Simulation summary

Q: What does HSE06 + SOC give for holes in Zn$_{3}$BeSe$_{4}$ (space group P$\bar{4}$3m)?
A: The max. power factor/τ (T = 300 K) is 7.5 ×10¹⁰ W/(m K² s), the max. power factor/τ (T = 600 K) is 26 ×10¹⁰ W/(m K² s) and the max. power factor/τ (T = 900 K) is 54 ×10¹⁰ W/(m K² s).

Task: estimate the HSE06 + SOC result for n-type carriers in TlC$_{4}$O$_{2}$F$_{2}$ (space group P$\bar{1}$).
Answer: max. power factor/τ (T = 300 K) 4.8 ×10¹⁰ W/(m K² s), max. power factor/τ (T = 600 K) 11 ×10¹⁰ W/(m K² s) and max. power factor/τ (T = 900 K) 14 ×10¹⁰ W/(m K² s)